Computed values

DFT-PBEsol run on PtAgCu2 (P2/m, No. 10) finished: near-Fermi-level density of states (DOS, window half-width ≈ 0.2 eV) = 0.352 states/eV per atom, mean Fermi speed = 7.073 10⁵ m/s, VRH shear modulus G = 57.75 GPa, E_VRH = 156.5 GPa, direction-averaged Drude plasma frequency = 6.351 eV, direction-averaged ρλ = 9.955 10⁻¹⁶ Ω m²
DFT-PBEsol run on Cr5FeIr2N2 (I4/mmm, No. 139) finished: V/N = 10.6 A^3/atom
DFT-PBEsol run on ordered Si1.5Ge1.5N4 (R-3m, No. 166) finished: lowest zone-center optical phonon frequency (negative if imaginary) = 220.0 1/cm, orientationally averaged electronic relative permittivity ε_r,∞ = 6.037, direction-averaged n(0) = 2.457, birefringence (n_e − n_o) = 0.047
B1WC run on KInO2 (P63/mmc) finished: theoretical minimum direct energy gap = 3.630 eV
DFT-PBEsol run on MgLaGa2 (P4/mmm, No. 123) finished: bulk modulus B = 57 GPa
DFT-r2SCAN run on ordered Ba0.25Sr0.25Ca0.5S (Cmmm, No. 65) finished: orientationally averaged electronic relative permittivity ε_r,∞ = 4.482, direction-averaged n(0) = 2.117
DFT-r2SCAN run on Nb2Al3 (P4/m) finished: heat of formation = -0.39 eV/atom
DFT-PBEsol run on WMoRu5Ag (Amm2, No. 38) finished: near-Fermi-level density of states (DOS, window half-width ≈ 0.2 eV) = 0.780 states/eV per atom, VRH shear modulus G = 156.0 GPa, E_VRH = 399.1 GPa, ν_VRH = 0.279, isotropic aggregate V_P = 6.227 km s⁻¹, shear sound speed (polycrystalline) = 3.446 km s⁻¹